First-principles data

Within HSE06@PBE, a neutral oxygen monovacancy (next to 2 Zr) in HfZrO4 (P-4m2, #115) (supercell of 24 atoms) is found to have a theoretical largest eigenvalue gap in the neighborhood of the Fermi level of 3.701 eV and a theoretical E_gap (HOMO-LUMO) of 2.070 eV.
Within PBEsol, a neutral O vacancy (site 5 of 8) in Sc3Zn2InO8 (Cm) (28-atom cell) is found to have a theoretical largest eigenvalue gap in the neighborhood of the Fermi level of 1.503 eV and a theoretical E_gap (HOMO-LUMO) of 1.503 eV.